Crystal & Symmetry & System & Functional & Remark & Result \\
\hline
ZrPdTe4 & P-3m1 & - & DFT (PBEsol) & - & wavenumber of the lowest-lying optical phonon at the Brillouin zone centre (negative if imaginary) 30.33 cm^-1; ab-plane electron-phonon resistivity at 300 K 33.02 μΩ·cm; phonon-limited electrical resistivity ρ$_{c}$ at 300 K 58.77 μΩ·cm; electron-phonon coupling constant λ 0.294; mean free path l$_{e}$ of conduction electrons at 300 K 10.92 nm \\
NbTa$_{2}$W$_{3}$ & #10 & - & MACE-MPA-0 (machine-learned potential) & - & wavenumber of the lowest-lying optical phonon at the Brillouin zone centre (negative if imaginary) 98.23 cm^-1 \\
BSeCl & #38 & -1% uniaxial strain along [010] & PET-OMAD-S+D3(BJ) (machine-learned potential) & doubtful: it relaxed to a cell whose proportions differ from the given one's by over 8% & wavenumber of the lowest-lying optical phonon at the Brillouin zone centre (negative if imaginary) 75.68 cm^-1 \\
PdPbS4 & C2/m & - & r2SCAN+D3(BJ) & - & wavenumber of the lowest-lying optical phonon at the Brillouin zone centre (negative if imaginary) 85.24 cm^-1 \\
Au$_{3}$AlGa$_{2}$O$_{6}$ & #12 & - & r2SCAN meta-GGA & - & wavenumber of the lowest-lying optical phonon at the Brillouin zone centre (negative if imaginary) 103.2 cm^-1 \\
TlSbF$_{6}$ & #12 & -0.5% biaxial strain in the (001) plane & DFT (PBEsol) & - & wavenumber of the lowest-lying optical phonon at the Brillouin zone centre (negative if imaginary) 24.39 cm^-1; average ε$_{∞}$ 2.269; long-wavelength index of refraction (isotropic average) 1.506 \\
CsIrSe2 & P-3m1 & on the lattice of CsIrS2 & HSE06 hybrid DFT & - & wavenumber of the lowest-lying optical phonon at the Brillouin zone centre (negative if imaginary) 69.97 cm^-1 \\
Sr$_{5}$Se$_{4}$Te & #71 & +3.6% uniaxial strain along [001], other dimensions held & r2SCAN meta-GGA & - & wavenumber of the lowest-lying optical phonon at the Brillouin zone centre (negative if imaginary) 58.26 cm^-1; average ε$_{∞}$ 4.771; long-wavelength index of refraction (isotropic average) 2.184 \\
LaZn$_{3}$Ge & #107 & - & PET-OMat-S (machine-learned potential) & - & wavenumber of the lowest-lying optical phonon at the Brillouin zone centre (negative if imaginary) 69.61 cm^-1 \\
GaAl$_{3}$BAs$_{5}$ & #160 & -0.75% biaxial strain in the (0001) plane & r2SCAN meta-GGA & - & wavenumber of the lowest-lying optical phonon at the Brillouin zone centre (negative if imaginary) 50.38 cm^-1 \\
As4SeS & P-1 & - & rVV10 & - & wavenumber of the lowest-lying optical phonon at the Brillouin zone centre (negative if imaginary) 38.86 cm^-1 \\
RbBa$_{2}$TaO$_{5}$ & #71 & +1.6% biaxial strain in the (010) plane & r2SCAN meta-GGA & - & wavenumber of the lowest-lying optical phonon at the Brillouin zone centre (negative if imaginary) -72.32 cm^-1; average ε$_{∞}$ 3.837; long-wavelength index of refraction (isotropic average) 1.959 \\